DFT results

BLYP run on YTaAl in P4/nmm finished: density of states within about 0.4 eV of the Fermi energy = 0.924 states/eV per atom